Computed values

We ran PET-OMAD-S (machine-learned potential) on AlB5N6 [P31m] and found that its longitudinal wave velocity of the polycrystalline aggregate is 14.02 km s⁻¹, its transverse elastic wave velocity in the polycrystal is 8.757 km s⁻¹ and its elastic Debye temperature θD is 1535 K.

When delafossite PtCoO2 (biaxially strained by +1.5% in the (0001) plane) is calculated with PBE+U, the mean density of states in a window of roughly ±0.2 eV centred on EF is 0.131 states/eV per atom, the strain energy is 5.464 meV/atom and the mean in-plane stress (negative in compression) is 5.902 GPa.

We ran DFT-HSE06 on wurtzite AlN [P63mc] (+2% uniaxial strain along [11-20]) and found that its theoretical direct gap Eg,dir is 5.385 eV. Experiment gives unstrained AlN (P63mc) a band gap of 6.0 eV (direct).

We ran DFT-r2SCAN on Sn2GeSi [P-4m2, #115] (+1% [001] uniaxial strain) and found that its volume is 28 A^3/atom.